PBEsol on r2SCAN+rVV10 geometries run on short-circuited Ag(001)/PbZr₀.₅Ti₀.₅O₃(001)/Ag(001) capacitor with a tetragonal P4mm film, 17 cation planes thick, ending in PbO, ordered alloy, fcc Ag strained to fit the film, single domain (remark: the same calculation in HSE06 missed its lab check; an interface reacted) finished: Φ_n (P pointing away from the interface) = 1.33 eV, electron Schottky barrier height with polarization pointing toward the interface = 0.98 eV, depth of the valence-band maximum below the electrode Fermi level (P away from the interface) = 1.06 eV, p-type Schottky barrier with polarisation pointing towards the interface = 1.41 eV
RPBE on r2SCAN+rVV10 geometries run on a shorted capacitor of polar (Pca21) Hf0.5Zr0.5O2 (111) between Rh(111) electrodes, 8 cation planes thick, ordered alloy, fcc Rh strained to fit the film, abrupt single-domain model, polarization counted from cubic fluorite (remark: the same calculation in HSE06 missed its lab check) finished: Φ_n (P pointing away from the interface) = 1.86 eV, electron Schottky barrier height with polarization pointing toward the interface = 1.96 eV, depth of the valence-band maximum below the electrode Fermi level (P away from the interface) = 2.28 eV, p-type Schottky barrier with polarisation pointing towards the interface = 2.18 eV